Calculated properties

r²SCAN predicts that SrTiNiAs2 (I-4m2) has a volume of 20.3 Å³/atom.

SevenNet-0 (machine-learned potential) predicts that Cd₈S₅SeTe₂ (Pmm2, #25) has a volume of 29.0 Å³/atom.